Simulation summary

The reaction CH3* + H* → CH4(g) (recombinative desorption) at an adatom and the nearest rest atom (Ge-CH3 and Ge-H) on otherwise clean Ge(111)-2×2 with adatoms (1.66 nm² cell) was studied in r²SCAN+rVV10 (remark: not checked against measurements), where its reaction energy with products at infinite separation equals 0.27 eV, its surface reaction energy excluding product desorption equals 0.18 eV and its energy of desorption of the gaseous product equals 0.09 eV. atomic Br on tetragonal-phase MoSi2(112), Si termination, precovered by 6.5 Br per nm² (1.24 nm² cell) was studied in rev-vdW-DF2 (remark: the surface itself rearranges; the layer has a lower arrangement that the search missed), where its net Bader charge of the adsorbate equals -0.54 e, its Δφ on adsorption equals -0.11 eV and its upper end of the adsorbate's harmonic vibrational spectrum equals 173 cm⁻¹.